[r2SCAN] a-InGaZnO (In:Ga:Zn = 4:2:3), Ga atom (neighbours O at 1.81, 1.84 and 1.90 Å; H at 1.59 Å; nearest metal Zn at 2.95 Å; 1.59 Å from the defect) at an O vacancy holding one H (charge -1; as H on metal; the missing O was bonded to 2 In and 1 Ga; nearest metals In at 1.8 Å, In at 1.8 Å, Ga at 2.1 Å, In at 3.1 Å and Ga at 3.2 Å) (remark: such values missed their lab check; a learned potential made the glass; it may ionize in a larger cell; metals trap two of the electrons, and in HSE06 such forms are almost never as stable as charge +1): quadrupole coupling C_Q of ⁷¹Ga = 30.2 MHz, field-gradient asymmetry η = 0.43
[optB88-vdW//rev-vdW-DF2] Al(CH3)Cl2 adsorbate on Ni2Al3(10-11), Al-terminated (remark: the same calculation in rev-vdW-DF2 missed its lab check): adsorption energy (negative if bound) = -2.45 eV, formation energy (against Al(s), CH4(g), HCl(g) and H2(g)) = -4.23 eV
[r2SCAN] TiSi2 (titanium disilicide) in Cmcm, gallium interstitial migration, axes a < c < b: magnetic moment of Ga (in the lowest state) = 0 μB, relaxation volume (in the lowest state) = 22.6 Å³, shortest Ga-Si distance (in the lowest state) = 2.33 Å, shortest Ga-Ti distance (in the lowest state) = 2.54 Å
[r2SCAN+rVV10] polar orthorhombic ZrO2 (space group Pca2_1) with 12.5% of the cations replaced by Sc and 6.25% by Mo, zero pressure, single Zr26Sc4Mo2O64 SQS realization, uniform (no nucleation or domain walls) switching via Pbcm with through-plane O displacement past the cations: mean travel of the anions relative to the cations = 0.736 Å, effective charge of an anion over its travel = -2.04 e
[r2SCAN] Ta2C (tantalum hemicarbide) in P-3m1, vacancy-mediated migration of palladium, replacing tantalum, with a tantalum-site vacancy as its partner: magnetic moment of Pd (at the transition state) = 0 μB, relaxation volume (at the transition state) = -4.5 Å³, shortest Pd-C distance (at the transition state) = 2.30 Å, shortest Pd-Ta distance (at the transition state) = 2.73 Å
[ωB97X-D3(BJ)] gaseous GeH2Cl2: dipole moment = 2.02 D
[PBEsol on r2SCAN geometries] MoP (molybdenum phosphide) in P-6m2, molybdenum-site iron (Fe_Mo), rich limits from the elemental reference phases or the onset of spontaneous vacancy formation, neglecting secondary compound phases (remark: not checked against measurements): solution energy (Mo-rich, Fe from bulk Fe) = 1.17 eV, solution energy (P-rich, Fe from bulk Fe) = -0.36 eV
[DD-PBE0 on HSE06 geometries] diamond cubic silicon in Fd-3m, magnesium in an interstitial position (Mg_i), charge +1, spin 1/2, about Td symmetry, nucleus: Si with 4 Si at 2.35 to 2.36 Å, 7.09 Å from the atom with the most spin, mean of 12 alike (remark: probably depends on the cell's size; sensitive to the k-mesh; the isotropic part lacks core polarization): isotropic ²⁹Si hyperfine coupling a = -2.21 MHz, axial ²⁹Si hyperfine coupling b (A∥ = a + 2b) = -0.25 MHz
[DLPNO-CCSD(T)/CBS//B3LYP-D4 plus ωB97M-V/SMD solvation with no outer waters and a literature proton hydration energy] [TeF(OH)3(H2O)] = [TeOF(OH)2]⁻ + H2O + H⁺ in water (remark: the same calculation in ωB97M-V/SMD missed its lab check; the method's mean absolute error on like measurements is 4.4 log units): pKa at 25 °C = 5.3
[r2SCAN] a-GaZnO (Ga:Zn = 5:1), O atom (bonded to 2 Ga and 1 Zn; 3.67 Å from the defect) at an O vacancy (charge +2; the missing O was bonded to 4 Ga; nearest metals Ga at 2.0 Å, Ga at 2.1 Å, Ga at 2.3 Å, Ga at 2.4 Å and Ga at 3.6 Å) (remark: such values missed their lab check; a learned potential made the glass): quadrupole coupling C_Q of ¹⁷O = 5.58 MHz, field-gradient asymmetry η = 0.71
[harmonic transition-state theory on rev-vdW-DF2] reaction Rh(acac)3* → Rh(CH3C(O)CC(CH3)O)(acac)2* + H* on Al/Rh-terminated RhAl(110), acac: acetylacetonate (remark: this method missed its lab check on barriers; the barrier may be far too high, as the path may not begin at the reactant's lowest pose): log10 of the forward rate constant in s⁻¹ (200 °C) = 1.8, log10 of the forward rate constant in s⁻¹ (300 °C) = 3.8, log10 of the forward rate constant in s⁻¹ (400 °C) = 5.3
[ωB97M-V/SMD//B3LYP-D4] first TS of the aqueous Sc(OH)2(H2O)-OSc(OH)2(H2O) + HCl reaction (Sc-O bond breaking, cluster model of Sc2O3), 3 further explicit waters, etchant at 1 mol/L, its parts already together, a path on which the metal first binds the new group; at this point: Sc-Cl forms: Sc-O Wiberg bond order (bond to the leaving group) = 0.44, Sc-Cl Wiberg bond order (forming bond) = 0.19